{"formula": "tetragonal CsO2", "sg": "I4/mmm", "xc": "SCAN", "D(E) averaged from about 0.2 eV below to about 0.2 eV above E_F [states/eV per atom]": 2.290, "average electron speed at the Fermi level [10⁵ m/s]": 0.940}